crystal & case & functional & remark & quadrupole coupling C_Q of ¹⁷O [MHz] & field-gradient asymmetry η \\
\hline
amorphous InGaZnO4 of low density (5.24 g/cm³) & O atom (bonded to 3 In and 1 Ga; 3.12 Å from the defect) at an O vacancy (charge +2; the missing O was bonded to 1 In, 1 Ga and 1 Zn; nearest metals In at 2.5 Å, Zn at 2.7 Å, Ga at 2.8 Å, Zn at 3.0 Å and In at 3.1 Å) & r2SCAN meta-GGA & such values missed their lab check; a learned potential made the glass & -4.29 & 0.14 \\